Calculated properties

Calculations on PbSiS4 (space group P-4m2) with PBE+D3(BJ) yield a C33 of 26.81 GPa, a C44 of 11.09 GPa and a Poisson's ratio (Voigt–Reuss–Hill average) of 0.283.
Calculations on ReSSe (space group P63mc) with PBE+D3(BJ) yield a C33 of 67.82 GPa and a C44 of 21.32 GPa.
With DFT (LDA), we obtain for CdSe (cadmium(II) selenide) (space group P3221) a C33 of 88.66 GPa and a C44 of 5.69 GPa.
As measured, CdTe (F-43m) has a Poisson's ratio of 0.4 and a Debye temperature of 158 K. As measured, CdTe (zincblende, F-43m) has a longitudinal speed of sound of 3.4 km/s (300 K) and a transverse speed of sound of 1.7 km/s (300 K). Calculations on wurtzite cadmium(II) telluride with DFT-PBEsol yield a C33 of 69.73 GPa, a C44 of 11.64 GPa, a Poisson's ratio (Voigt–Reuss–Hill average) of 0.349, a polycrystalline P-wave velocity of 3.189 km/s, a vt (polycrystal) of 1.537 km/s and a Debye temperature from elastic constants of 158.3 K.
Calculations on NaSbSe2 (space group R-3m) (on the lattice of NaAsSe2) with DFT-PBEsol yield a C33 of 83.55 GPa, a C44 of 39.71 GPa, a Poisson's ratio (Voigt–Reuss–Hill average) of 0.301, a polycrystalline P-wave velocity of 4.353 km/s, a vt (polycrystal) of 2.321 km/s and a Debye temperature from elastic constants of 272.9 K.
Calculations on InSc2N3 (space group I4/mmm) with PW91 yield a C33 of 318.3 GPa, a C44 of 136.7 GPa, a Poisson's ratio (Voigt–Reuss–Hill average) of 0.226, a polycrystalline P-wave velocity of 7.877 km/s, a vt (polycrystal) of 4.687 km/s and a Debye temperature from elastic constants of 672.0 K.
With DFT (LDA), we obtain for CsGeCl3 (caesium germanium chloride) (space group R3m) a C33 of 31.91 GPa, a C44 of 19.14 GPa, a Poisson's ratio (Voigt–Reuss–Hill average) of 0.212, a polycrystalline P-wave velocity of 3.319 km/s, a vt (polycrystal) of 2.007 km/s and a Debye temperature from elastic constants of 219.2 K.
With DFT-PBE, we obtain for ordered Sn0.125Ge0.125Si0.75 (space group R3m) a C33 of 157.1 GPa, a C44 of 47.62 GPa, a Poisson's ratio (Voigt–Reuss–Hill average) of 0.219, a HV (empirical estimate) of 7.851 GPa, a polycrystalline P-wave velocity of 6.593 km/s and a vt (polycrystal) of 3.954 km/s.
In experiments on HfN (Fm-3m), the Debye temperature is 421 K (calorimetric). In experiments on HfN (cubic, Fm-3m), the Poisson's ratio is 0.25. Calculations on HfN (hafnium mononitride) (space group P63/mmc) with DFT-PBE yield a C33 of 531.5 GPa, a C44 of 108.8 GPa, a Poisson's ratio (Voigt–Reuss–Hill average) of 0.252, a polycrystalline P-wave velocity of 5.798 km/s, a vt (polycrystal) of 3.337 km/s and a Debye temperature from elastic constants of 484.2 K.
Calculations on ScIn3O6 (space group R3) with DFT (LDA) yield a C33 of 231.8 GPa, a C44 of 69.94 GPa, a Poisson's ratio (Voigt–Reuss–Hill average) of 0.333, a polycrystalline P-wave velocity of 6.484 km/s, a vt (polycrystal) of 3.248 km/s and a Debye temperature from elastic constants of 471.6 K.
With GFN1-xTB (tight binding), we obtain for GeSi3C3Sn (space group P3m1) a C33 of 251.7 GPa and a C44 of 20.90 GPa.
Calculations on GaAlP2 (space group P3m1) (on the lattice of GaAlAs2) with DFT (LDA) yield a C33 of 135.2 GPa, a C44 of 39.99 GPa, a Poisson's ratio (Voigt–Reuss–Hill average) of 0.154, a polycrystalline P-wave velocity of 6.236 km/s, a vt (polycrystal) of 3.986 km/s and a Debye temperature from elastic constants of 463.5 K.
Experiment gives ZnO (P63mc) a C33 of 210.9 GPa (single crystal) and a C44 of 42.47 GPa (hexagonal, single crystal, 298 K). Calculations on ZnO (zinc(II) oxide) with PBE+D3(BJ) yield a C33 of 206.3 GPa and a C44 of 34.26 GPa.
With DFT-PBEsol, we obtain for ordered Hg0.5Mg0.5Te (space group R3m) a C33 of 59.11 GPa, a C44 of 10.55 GPa, a Poisson's ratio (Voigt–Reuss–Hill average) of 0.353, a polycrystalline P-wave velocity of 3.071 km/s, a vt (polycrystal) of 1.463 km/s and a Debye temperature from elastic constants of 151.3 K.
With DFT-PBEsol, we obtain for Ba2HfPbO6 (space group I4/m) a C33 of 266.8 GPa, a C44 of 20.77 GPa, a Poisson's ratio (Voigt–Reuss–Hill average) of 0.352, a polycrystalline P-wave velocity of 4.930 km/s, a vt (polycrystal) of 2.353 km/s and a Debye temperature from elastic constants of 320.7 K.
Calculations on ordered Mg0.5Cd0.25Zn0.25O (space group R-3m) with DFT-PBEsol yield a C33 of 298.0 GPa, a C44 of 65.18 GPa, a Poisson's ratio (Voigt–Reuss–Hill average) of 0.295, a polycrystalline P-wave velocity of 6.716 km/s, a vt (polycrystal) of 3.620 km/s and a Debye temperature from elastic constants of 552.1 K.